| compound | space group | system | theory | result |
|---|---|---|---|---|
| Al5P2As3 | No. 5 | (100)-oriented surface, 4.4 Å film | HSE06 | mean nearest-neighbour (NN) spacing 2.532 Å; film thickness measured between the outermost atomic centers 3.702 Å; minimum nearest-neighbour distance 2.473 Å |
| MgScRhPd | No. 216 | (110)-oriented surface, 4.5 Å film | r2SCAN | mean nearest-neighbour (NN) spacing 2.603 Å; film thickness measured between the outermost atomic centers 2.559 Å |